With r²SCAN, we obtain for Sc2SnN [P63/mmc] a lattice constant a of 3.297 Å, a lattice constant c of 14.39 Å, a density of 5.458 g/cm³ and a mean distance to the nearest neighbour of 2.449 Å.